Computed values

[r2SCAN] BaSr3Sb2O (space group I4mm), N substituting for O, 1 in 5: calculated widest gap in the density of states around E_F = 1.170 eV, calculated energy of the lowest unoccupied state relative to the highest occupied state = 0.000 eV
[r2SCAN] GdSbO4 (space group P2/c): compression modulus = 132 GPa
[SevenNet-l3i5 (machine-learned potential)] IrRuNi6Ge2Si6 (space group R3): G_Hill = 32.91 GPa, E_Hill = 92.15 GPa, C11 = 201.9 GPa, C12 = 138.8 GPa, C13 = 127.3 GPa, C33 = 193.9 GPa
[r2SCAN] Sr2CaIr(010) surface (space group Pnma), 9.7 Å film: mean distance to the closest neighbouring atom = 2.949 Å, separation of the film's two opposite outermost atomic planes = 8.169 Å, shortest nearest-neighbor distance = 2.848 Å
[OFR2] TiRh4Al3 (space group P4/mmm): density of states within about 0.4 eV of the Fermi energy = 0.542 states/eV per atom
[PBEsol] MoNi2Si3(11-20) surface (space group R3m), 3.7 Å film: density of states within about 0.2 eV of the Fermi energy = 0.652 states/eV per atom
[PBEsol] K2Cd3SnP4 (space group Cm): G_Hill = 22.05 GPa, E_Hill = 55.35 GPa, Poisson's ratio ν_H in the Hill approximation = 0.255, longitudinal wave velocity of the polycrystalline aggregate = 3.940 km s⁻¹, S-wave velocity of the polycrystalline material = 2.259 km s⁻¹, elastic-constant Debye temperature T_D = 254.5 K
[r2SCAN+D3(BJ)] rhombohedral Sb2Te3 (space group R-3m), Cr substituting for Sb, 1 in 14: lattice parameter a = 4.255 Å, c-axis lattice parameter = 30.87 Å, mean distance between the dopant and its 6 nearest neighbours = 2.809 Å, lattice volume change on a per-atom basis = -1.356 %
[r2SCAN] Ta3C2(10-11) surface (space group R-3c), 4.5 Å film: density of states within about 0.2 eV of the Fermi energy = 0.567 states/eV per atom
[SevenNet-0 (machine-learned potential)] Li5RuO4 (space group C2/m): E_form = -1.59 eV per atom
[PBEsol] orthorhombic lanthanum scandium oxide, cadmium replacing scandium (Cd_Sc), 1 in 8: ΔE_sub = 8.22 eV
[BLYP] Sr2Bi2O2S3 (space group C2/m) (remark: doubtful: it includes the strain energy of another functional's geometry): E_form = -1.58 eV per atom
[PBEsol+SOC] Li9Mg2CoO3 (space group P-3m1): density of states within about 0.4 eV of the Fermi energy = 0.527 states/eV per atom, maximum atom-resolved spin moment = 1.505 μ_B, maximum magnitude of the site-projected orbital moment = 0.431 μ_B
[HSE06] Nb3Mo13 (space group Amm2), Re substituting for Mo (site 6 of 7), 1 in 26: density of states within about 0.4 eV of the Fermi energy = 0.418 states/eV per atom
[HSEsol] Fe11Si (space group C2/m), Co substituting for Fe (site 1 of 5), 1 in 33: density of states within about 0.4 eV of the Fermi energy = 0.387 states/eV per atom, DOS spin polarization near E_F = -38.23 %, net spin magnetisation per cell = 91.04 μ_B, maximum atom-resolved spin moment = 3.055 μ_B
[r2SCAN+rVV10+SOC] PbCdSn2Te4 (space group P2/m), neutral cadmium-on-lead antisite (Cd_Pb), 32-atom cell, from the pure elements (remark: doubtful: it includes the strain energy of another functional's geometry): E_form = 0.12 eV
[HSE06] Sc5Co(100) surface (space group C2/m), 20.3 Å film (remark: doubtful: it includes the strain energy of another functional's geometry): γ_surf = 1.16 J/m^2
[r2SCAN+SOC] Mg6Ir2Ag (space group P-3m1) (remark: doubtful: it includes the strain energy of another functional's geometry): E_form = -0.26 eV per atom
[SevenNet-0 (machine-learned potential)] InAl2P2Sb (space group P3m1): C44 = 18.83 GPa, Poisson's ratio ν_H in the Hill approximation = 0.343, estimated Vickers hardness (empirical correlation) = 3.219 GPa, longitudinal wave velocity of the polycrystalline aggregate = 4.775 km s⁻¹, S-wave velocity of the polycrystalline material = 2.337 km s⁻¹, elastic-constant Debye temperature T_D = 267.3 K
[r2SCAN+D3(BJ)] VSnSSe3 (space group Pm), two-dimensional crystal, 1 layer: calculated bandgap energy = 0.00 eV
[PBEsol] SrPd2InSn (space group P4/nmm): cell volume per atom = 22.8 Å3/atom
[r2SCAN] Sr2NiAgAl4 (space group Pm): calculated bandgap energy = 0.00 eV
[rVV10] Te3Se4 (space group C2/m), neutral selenium-on-tellurium antisite (Se_Te) (site 1 of 2), 35-atom cell: density of states within about 0.4 eV of the Fermi energy = 0.270 states/eV per atom
[SG4] Ni3Ag3Au2In16 (space group I222) (remark: doubtful: it includes the strain energy of another functional's geometry): mixing energy relative to Ag3AuIn8 and Ni3AuIn8 in the Ibam structure = 18.94 meV atom⁻¹
[PBEsol+D3] zinc tin trioxide (space group C2) (remark: doubtful): harmonic average of the effective mass of holes over crystal directions = 1.497 m_e
[PBEsol] MgNi2P2 (space group I4/mmm), cobalt replacing nickel (Co_Ni), 1 in 10: ΔE_sub = -0.08 eV
[r2SCAN+rVV10+SOC] In4GaAlSb6 (space group C2), cadmium replacing indium (Cd_In) (site 2 of 4), 1 in 12 (remark: doubtful: it includes the strain energy of another functional's geometry): ΔE_sub = 0.06 eV
[LDA] Hf2In5, (100) thin film, about 10 Å thick: calculated bandgap energy = 0.00 eV
[r2SCAN] LiH2N, nickel replacing lithium (Ni_Li) in a sheet, 12.5% Ni (remark: doubtful): electron affinity = 1.44 eV
[PBEsol+SOC] magnesia, gold replacing magnesium (Au_Mg), 1 in 16: net spin magnetisation per cell = 0.987 μ_B, maximum atom-resolved spin moment = 0.491 μ_B, maximum magnitude of the site-projected orbital moment = 0.310 μ_B
[EAM (force field)] FeCoPd4 (space group P4/mmm): cell volume per atom = 13.7 Å3/atom
[HSE06] dilead trioxide, (001) thin film, about 9 Å thick, with Sn for the outermost Pb: calculated bandgap energy = 1.56 eV